aqueous Si(OH)2F-CH2SiH3 + OH⁻ reaction (Si-C bond broken, SiC or SiCO cluster model), 1 M etchant, 3 more waters treated explicitly, associative channel by ωB97M-V/SMD//B3LYP-D4 (remark: this method missed its lab check) -> relative Gibbs energy of the pre-reactive complex (25 °C, separated reactants as zero) -20.8 kJ mol⁻¹, ΔG(separated reactants → TS1) for Si-O formation with 2 H transfers at 25 °C 37.5 kJ mol⁻¹, ΔG(separated reactants → intermediate adduct) at 25 °C -0.8 kJ mol⁻¹, Gibbs energy at 25 °C of the second transition state, where the Si–C bond is cleaved and hydrogen is transferred, referenced to infinitely separated reactants 94.3 kJ mol⁻¹, G(product complex) − G(separated reactants) at 25 °C -97.6 kJ mol⁻¹
aqueous Si–Si bond cleavage in Si(SiH3)(OH)2-SiH3 (a cluster model of silicon) by H2O with the assistance of H3PO4, 3 additional explicit water molecules, 1 M etchant, direct pathway without adduct formation by ωB97M-V/SMD//B3LYP-D4 (remark: this method missed its lab check) -> relative Gibbs energy of the pre-reactive complex (25 °C, separated reactants as zero) 17.4 kJ mol⁻¹, free energy of the first transition state (Si–O bond formation, Si–Si bond breaking and hydrogen transfer) with respect to the isolated reactants at 25 °C 93.5 kJ mol⁻¹, ΔG of the intermediate vs. separated reactants (bond broken, new group bound to the center, 25 °C) 85.1 kJ mol⁻¹, ΔG‡ of TS2 (3 H transfers) measured from the separated reactants at 25 °C 92.3 kJ mol⁻¹, G(product complex) − G(separated reactants) at 25 °C -98.3 kJ mol⁻¹
the aqueous cleavage of the Si-N bond of SiF-NH at a corner of the cage Si4(NH)6, whose other corners bear H (a cluster model of silicon nitride) by HF, 3 further explicit waters, etchant at 1 mol/L, associative path by ωB97M-V/SMD//B3LYP-D4 (remark: this method missed its lab check) -> relative Gibbs energy of the pre-reactive complex (25 °C, separated reactants as zero) 19.7 kJ mol⁻¹, G(TS1) − G(separated reactants) for Si–F formation at 25 °C 31.8 kJ mol⁻¹, ΔG for forming the first intermediate, an adduct, from the separate reactants at 25 °C -50.1 kJ mol⁻¹, ΔG(separated reactants → adduct Int2) at 25 °C -45.1 kJ mol⁻¹, G(product complex) − G(separated reactants) at 25 °C -119.7 kJ mol⁻¹
Si–O bond cleavage in Si(OSiH3)2F-OSiH3 (a cluster model of SiO2) by H2O2 in aqueous solution with the reagent's O–O bond left intact, 1 M etchant, 3 more waters treated explicitly, associative channel by ωB97M-V/SMD//B3LYP-D4 (remark: this method missed its lab check) -> relative Gibbs energy of the pre-reactive complex (25 °C, separated reactants as zero) 30.8 kJ mol⁻¹, ΔG for forming the first intermediate, an adduct, from the separate reactants at 25 °C 58.9 kJ mol⁻¹, ΔG of TS2 vs. separated reactants (H transfer, 25 °C) 78.7 kJ mol⁻¹, ΔG(separated reactants → adduct Int2) at 25 °C 78.5 kJ mol⁻¹, ΔG‡ for Si-O bond cleavage via TS3 measured from the separated reactants at 25 °C 80.2 kJ mol⁻¹, G(product complex) − G(separated reactants) at 25 °C 60.7 kJ mol⁻¹
the aqueous cleavage of the Si-O bond of SiF-O at a corner of the cage Si4O6, whose other corners bear H (a cluster model of SiO2) by H3PO4, 3 further explicit waters, etchant at 1 mol/L, associative path by ωB97M-V/SMD//B3LYP-D4 (remark: this method missed its lab check) -> relative Gibbs energy of the pre-reactive complex (25 °C, separated reactants as zero) 29.3 kJ mol⁻¹, G(TS1) − G(separated reactants) for Si–O formation at 25 °C 35.2 kJ mol⁻¹, ΔG for forming the first intermediate, an adduct, from the separate reactants at 25 °C 25.7 kJ mol⁻¹, ΔG of TS2 vs. separated reactants (Si–O formation, 25 °C) 36.3 kJ mol⁻¹, ΔG(separated reactants → adduct Int2) at 25 °C 11.6 kJ mol⁻¹, ΔG(INT3, adduct) vs. separated reactants at 25 °C 21.8 kJ mol⁻¹
aqueous hydrolysis of the Si-N bond of Si(OH)3-NHSiH3 (Si3N4 cluster model) assisted by F⁻, 3 additional explicit water molecules, 1 M etchant, direct pathway without adduct formation by LC-ωPBE-D3(BJ)/SMD//B3LYP-D4 (remark: this method missed its lab check) -> relative Gibbs energy of the pre-reactive complex (25 °C, separated reactants as zero) 14.9 kJ mol⁻¹, transition-state free energy relative to infinitely separated reactants at 25 °C (Si–O bond forms as Si–N bond breaks, with H transfer) 79.3 kJ mol⁻¹, G(product complex) − G(separated reactants) at 25 °C -10.4 kJ mol⁻¹
aq. H2O2 oxidation of Ge(OH)3-SiH3 (Ge-Si bond, SiGe cluster model), 1 M etchant, +3 explicit H2O, multi-step oxidation by PBE0-D3(BJ)/SMD//B3LYP-D4 (remark: this method missed its lab check) -> relative Gibbs energy of the pre-reactive complex (25 °C, separated reactants as zero) 15.9 kJ mol⁻¹, ΔG(separated reactants → TS1) for Si-O formation with 2 H transfers at 25 °C 65.1 kJ mol⁻¹, Gibbs free energy of the first intermediate (bond intact) relative to the separated reactants at 25 °C 65.6 kJ mol⁻¹, ΔG(TS2, Ge–Si cleavage + H transfer) vs. separated reactants at 25 °C 73.6 kJ mol⁻¹, G_IM2 − ΣG(isolated reactants) at 25 °C (bond-cleaved intermediate with the vacated site unoccupied) 1.7 kJ mol⁻¹, free energy of the third transition state (Si–O bond forming, hydrogen transfer) with respect to the isolated reactants at 25 °C 51.4 kJ mol⁻¹
aqueous-phase reaction in which the HO2⁻ anion oxidizes the Si-H bond of a Si(SiH3)(OH)2-H cluster used to model silicon, 1 M etchant, +3 explicit H2O, multi-step oxidation by PBE0-D3(BJ)/SMD//B3LYP-D4 (remark: this method missed its lab check) -> relative Gibbs energy of the pre-reactive complex (25 °C, separated reactants as zero) -21.4 kJ mol⁻¹, G(TS1) − G(separated reactants) for Si–O formation at 25 °C 18.0 kJ mol⁻¹, ΔG(separated reactants → intermediate adduct) at 25 °C -3.5 kJ mol⁻¹, free energy of the second transition state (H–O bond forming, Si–H and O–O bonds breaking, hydrogen transfer) with respect to the isolated reactants at 25 °C 32.3 kJ mol⁻¹, G(product complex) − G(separated reactants) at 25 °C -459.9 kJ mol⁻¹
the aqueous oxidation of the Si-Si bond of Si(SiH3)2(OH)-SiH3 (a cluster model of silicon) by H2O2 with NH3, 3 further explicit waters, etchant at 1 mol/L, its parts already together, multistep oxidation by r²SCAN-D4/SMD//B3LYP-D4 (remark: this method missed its lab check) -> relative Gibbs energy of the pre-reactive complex (25 °C, separated reactants as zero) 3.9 kJ mol⁻¹, ΔG at 25 °C from the separated reactants to the first transition state (Si–O bond formation with hydrogen transfer) 45.2 kJ mol⁻¹, ΔG(separated reactants → intermediate adduct) at 25 °C 33.7 kJ mol⁻¹, ΔG‡ of TS2 for Si–O formation with Si–Si cleavage, O–O cleavage and H transfer at 25 °C, measured from the separated reactants 20.0 kJ mol⁻¹, G(product complex) − G(separated reactants) at 25 °C -496.3 kJ mol⁻¹
the aqueous cleavage of the Si-Cl bond of Si(SiH3)3-Cl (a cluster model of silicon after a halogen's etch) by F⁻, 4 further explicit waters, etchant at 1 mol/L, associative path by r²SCAN-D4/SMD//B3LYP-D4 (remark: this method missed its lab check) -> relative Gibbs energy of the pre-reactive complex (25 °C, separated reactants as zero) 28.2 kJ mol⁻¹, ΔG(separated reactants → intermediate adduct) at 25 °C -19.9 kJ mol⁻¹, G(product complex) − G(separated reactants) at 25 °C -27.7 kJ mol⁻¹
H2PO4⁻-assisted Si–O hydrolysis step in the aqueous etching of SiO2 (modeled by the Si(OH)3-OSiH3 cluster), 1 M etchant, 3 more waters treated explicitly, associative channel by PBE0-D3(BJ)/SMD//B3LYP-D4 (remark: this method missed its lab check) -> relative Gibbs energy of the pre-reactive complex (25 °C, separated reactants as zero) 3.6 kJ mol⁻¹, G(TS1) − G(separated reactants) for Si–O formation at 25 °C 51.8 kJ mol⁻¹, ΔG for forming the first intermediate, an adduct, from the separate reactants at 25 °C 41.9 kJ mol⁻¹, ΔG of TS2 vs. separated reactants (H transfer, 25 °C) 49.7 kJ mol⁻¹, ΔG(separated reactants → adduct Int2) at 25 °C 47.1 kJ mol⁻¹, TS3 free energy vs. free reactants (H transfer with Si-O bond rupture, 25 °C) 54.5 kJ mol⁻¹
ethylenediamine-assisted hydrolysis of the Si–N bond in the silicon nitride cluster model Si(OH)3-N(SiH3)2 in aqueous solution, 1 M etchant, 3 more waters treated explicitly, associative channel by r²SCAN-D4/SMD//B3LYP-D4 (remark: this method missed its lab check) -> relative Gibbs energy of the pre-reactive complex (25 °C, separated reactants as zero) -7.7 kJ mol⁻¹, ΔG at 25 °C from the separated reactants to the first transition state (Si–O bond formation with hydrogen transfer) 47.9 kJ mol⁻¹, ΔG for forming the first intermediate, an adduct, from the separate reactants at 25 °C 30.4 kJ mol⁻¹, ΔG of TS2 vs. separated reactants (H transfer, 25 °C) 51.7 kJ mol⁻¹, ΔG(separated reactants → adduct Int2) at 25 °C 50.3 kJ mol⁻¹, G(product complex) − G(separated reactants) at 25 °C -34.7 kJ mol⁻¹
the aqueous cleavage of the Si-Cl bond of SiCl3-Cl by water, 3 further explicit waters, in pure water, associative path by LC-ωPBE-D3(BJ)/SMD//B3LYP-D4 (remark: this method missed its lab check) -> relative Gibbs energy of the pre-reactive complex (25 °C, separated reactants as zero) 26.0 kJ mol⁻¹, G(TS1) − G(separated reactants) for Si–O formation at 25 °C 50.9 kJ mol⁻¹, ΔG for forming the first intermediate, an adduct, from the separate reactants at 25 °C 19.2 kJ mol⁻¹, ΔG of TS2 vs. separated reactants (H transfer, 25 °C) 22.3 kJ mol⁻¹, ΔG(separated reactants → adduct Int2) at 25 °C 5.0 kJ mol⁻¹, ΔG‡ for Si-Cl bond cleavage via TS3 measured from the separated reactants at 25 °C 8.6 kJ mol⁻¹
Si–O bond cleavage in Si(OSiH3)F2-OSiH3 (SiO2 cluster model) by HO2⁻ in aqueous solution with the anion's O–O bond left intact, 1 M etchant, 3 more waters treated explicitly, associative channel by LC-ωPBE-D3(BJ)/SMD//B3LYP-D4 (remark: this method missed its lab check) -> relative Gibbs energy of the pre-reactive complex (25 °C, separated reactants as zero) 26.8 kJ mol⁻¹, ΔG for forming the first intermediate, an adduct, from the separate reactants at 25 °C -27.9 kJ mol⁻¹, ΔG of TS2 vs. separated reactants (Si–O formation, 25 °C) -2.6 kJ mol⁻¹, ΔG(separated reactants → adduct Int2) at 25 °C -5.1 kJ mol⁻¹, free energy at 25 °C of the third activated complex (3 hydrogen transfers) with the separated reactants taken as zero 24.3 kJ mol⁻¹, ΔG(INT3, adduct) vs. separated reactants at 25 °C 10.2 kJ mol⁻¹
the aqueous cleavage of the Ga-P bond of Ga(OH)2(H2O)-PH2 (a cluster model of GaP) by HBr, 3 further explicit waters, etchant at 1 mol/L, its parts already together, a path on which the metal first binds the new group by r²SCAN-D4/SMD//B3LYP-D4 (remark: this method missed its lab check; includes the metal's uptake of water; the metal may hold too few waters) -> relative Gibbs energy of the pre-reactive complex (25 °C, separated reactants as zero) -29.3 kJ mol⁻¹, G(TS1) − G(separated reactants) for Ga–Br formation at 25 °C -9.9 kJ mol⁻¹, Gibbs energy change at 25 °C from the separated reactants to the first intermediate (bond uncleaved, metal bearing a new group other than water) -49.2 kJ mol⁻¹, ΔG‡ of TS2 (3 H transfers) measured from the separated reactants at 25 °C 6.3 kJ mol⁻¹, second-intermediate free energy referenced to the free reactants (bond not yet broken, entering group other than water bonded to the metal, 25 °C) -27.7 kJ mol⁻¹, G(product complex) − G(separated reactants) at 25 °C -43.9 kJ mol⁻¹
aqueous cleavage of the Si-O bond of Si(C2H5)(OH)2-OSiH3 (a cluster model of a low-k film or a silane's monolayer) by acid hydrolysis with H3O⁺, 1 M etchant, 3 more waters treated explicitly, associative channel by ωB97M-V/SMD//B3LYP-D4 (remark: this method missed its lab check; probably too high, as the hydronium must stay beside the bond) -> relative Gibbs energy of the pre-reactive complex (25 °C, separated reactants as zero) 33.7 kJ mol⁻¹, ΔG(separated reactants → TS1) for Si-O formation with 2 H transfers at 25 °C 90.9 kJ mol⁻¹, ΔG(separated reactants → intermediate adduct) at 25 °C 88.9 kJ mol⁻¹, ΔG(TS2, Si–O cleavage + H transfer) vs. separated reactants at 25 °C 91.0 kJ mol⁻¹, G(product complex) − G(separated reactants) at 25 °C 53.6 kJ mol⁻¹
aqueous-phase silicon–nitrogen bond hydrolysis assisted by HF in silicon nitride modeled as the Si(NH2)3-NHSiH3 cluster, 1 M etchant, 3 more waters treated explicitly, associative channel by r²SCAN-D4/SMD//B3LYP-D4 (remark: this method missed its lab check) -> relative Gibbs energy of the pre-reactive complex (25 °C, separated reactants as zero) -11.5 kJ mol⁻¹, G(TS1) − G(separated reactants) for Si–O formation at 25 °C 20.5 kJ mol⁻¹, ΔG for forming the first intermediate, an adduct, from the separate reactants at 25 °C 13.4 kJ mol⁻¹, ΔG(separated reactants → adduct Int2) at 25 °C -12.2 kJ mol⁻¹, Gibbs free energy of TS3 (H transfer) relative to the separated reactants at 25 °C -0.6 kJ mol⁻¹, ΔG(INT3, adduct) vs. separated reactants at 25 °C -32.7 kJ mol⁻¹
Si-O bond breaking by HF(aq) together with H3O⁺(aq) in a cluster model of HSQ (SiH(OH)2-OSiH3), microsolvated by 3 additional H2O, c(preassociated etchant) = 1 mol/L, associative path by ωB97M-V/C-PCM//B3LYP-D4 (remark: this method missed its lab check) -> relative Gibbs energy of the pre-reactive complex (25 °C, separated reactants as zero) 33.4 kJ mol⁻¹, ΔG at 25 °C from the separated reactants to the first transition state (Si–F bond formation with hydrogen transfer) 66.8 kJ mol⁻¹, ΔG for forming the first intermediate, an adduct, from the separate reactants at 25 °C 51.2 kJ mol⁻¹, ΔG of TS2 vs. separated reactants (H transfer, 25 °C) 54.2 kJ mol⁻¹, ΔG(separated reactants → adduct Int2) at 25 °C 34.7 kJ mol⁻¹, G(product complex) − G(separated reactants) at 25 °C 11.3 kJ mol⁻¹
aqueous cleavage of the Si-O bond of SiF2-O in the ring SiF2O(SiH2O)4 (a cluster model of SiO2) by OH⁻, 1 M etchant, 3 more waters treated explicitly, associative channel by r²SCAN-D4/SMD//B3LYP-D4 (remark: this method missed its lab check) -> relative Gibbs energy of the pre-reactive complex (25 °C, separated reactants as zero) 31.5 kJ mol⁻¹, ΔG(separated reactants → intermediate adduct) at 25 °C -60.8 kJ mol⁻¹, G(TS2) − G(separated reactants) for the Si–O bond-breaking step at 25 °C -5.7 kJ mol⁻¹, G(product complex) − G(separated reactants) at 25 °C -49.5 kJ mol⁻¹
Si–Si bond cleavage in the silicon cluster model Si(SiH3)(OH)2-SiH3 by HF and H3O⁺ in aqueous solution, microsolvated by 3 additional H2O, c(preassociated etchant) = 1 mol/L, associative path by ωB97M-V/SMD//B3LYP-D4 (remark: this method missed its lab check) -> relative Gibbs energy of the pre-reactive complex (25 °C, separated reactants as zero) 24.7 kJ mol⁻¹, ΔG at 25 °C from the separated reactants to the first transition state (Si–F bond formation with hydrogen transfer) 75.9 kJ mol⁻¹, ΔG(separated reactants → intermediate adduct) at 25 °C 63.9 kJ mol⁻¹, Gibbs free energy of TS2 (Si–Si cleavage with 2 H transfers) relative to the separated reactants at 25 °C 87.6 kJ mol⁻¹, G(product complex) − G(separated reactants) at 25 °C -109.4 kJ mol⁻¹
aqueous cleavage of the Sb-O bond of Sb(OH)2-OSb(OH)2 (a cluster model of the native oxide of a III-V compound of Sb) by HF2⁻, 1 M etchant, 3 more waters treated explicitly, associative channel by ωB97M-V/C-PCM//B3LYP-D4 (remark: this method missed its lab check) -> relative Gibbs energy of the pre-reactive complex (25 °C, separated reactants as zero) 13.7 kJ mol⁻¹, ΔG at 25 °C from the separated reactants to the first transition state (Sb–F bond formation with hydrogen transfer) 29.4 kJ mol⁻¹, ΔG for forming the first intermediate, an adduct, from the separate reactants at 25 °C 23.5 kJ mol⁻¹, ΔG‡ of TS2 (2 H transfers) measured from the separated reactants at 25 °C 22.6 kJ mol⁻¹, ΔG(separated reactants → adduct Int2) at 25 °C 9.5 kJ mol⁻¹, G(product complex) − G(separated reactants) at 25 °C -17.4 kJ mol⁻¹
HF-induced Si–O bond rupture in the HSQ model compound SiH(OH)2–OSiH3 in aqueous media, 1 M etchant, 3 more waters treated explicitly, associative channel by ωB97M-V/SMD//B3LYP-D4 (remark: this method missed its lab check) -> relative Gibbs energy of the pre-reactive complex (25 °C, separated reactants as zero) 17.4 kJ mol⁻¹, ΔG at 25 °C from the separated reactants to the first transition state (Si–F bond formation with hydrogen transfer) 53.9 kJ mol⁻¹, ΔG for forming the first intermediate, an adduct, from the separate reactants at 25 °C 42.3 kJ mol⁻¹, ΔG(separated reactants → adduct Int2) at 25 °C 34.0 kJ mol⁻¹, G(product complex) − G(separated reactants) at 25 °C 11.7 kJ mol⁻¹
Zn-O bond cleavage in Zn(OH)(H2O)2-OZn(OH)(H2O)2 (a cluster model for In, Ga, Zn or Sn oxides such as IGZO or ITO) by aqueous HBr, 3 more waters included explicitly, 1 mol dm⁻³ etchant with its components already associated, metal first takes up the new ligand by ωB97M-V/C-PCM//B3LYP-D4 (remark: this method missed its lab check; includes the metal's uptake of water; the metal may hold too few waters; forms with a further bridge, which can be much lower, were left out) -> relative Gibbs energy of the pre-reactive complex (25 °C, separated reactants as zero) -76.4 kJ mol⁻¹, TS1 Gibbs energy minus the sum of the isolated reactant Gibbs energies (Zn-Br formation, Zn-O scission, T = 25 °C) -61.7 kJ mol⁻¹, relative free energy of the pre-cleavage intermediate carrying a new non-aqua ligand on the metal (25 °C, sum of isolated reactants set to zero) -101.6 kJ mol⁻¹, Gibbs energy of the second transition state relative to the separated reactants (Zn-O forms and Zn-O breaks, 25 °C) -72.3 kJ/mol, G(product complex) − G(separated reactants) at 25 °C -92.4 kJ mol⁻¹
aqueous Si-N scission with F⁻ as the etching species (Si(CH3)(OH)2-NHSiH3 cluster for SiCN), 1 M etchant, 3 more waters treated explicitly, associative channel by LC-ωPBE-D3(BJ)/SMD//B3LYP-D4 (remark: this method missed its lab check) -> relative Gibbs energy of the pre-reactive complex (25 °C, separated reactants as zero) 27.8 kJ mol⁻¹, G(TS1) − G(separated reactants) for Si–F formation at 25 °C 61.8 kJ mol⁻¹, ΔG for forming the first intermediate, an adduct, from the separate reactants at 25 °C 57.4 kJ mol⁻¹, ΔG of TS2 vs. separated reactants (H transfer, 25 °C) 80.9 kJ mol⁻¹, ΔG(separated reactants → adduct Int2) at 25 °C 75.1 kJ mol⁻¹, G(product complex) − G(separated reactants) at 25 °C 8.4 kJ mol⁻¹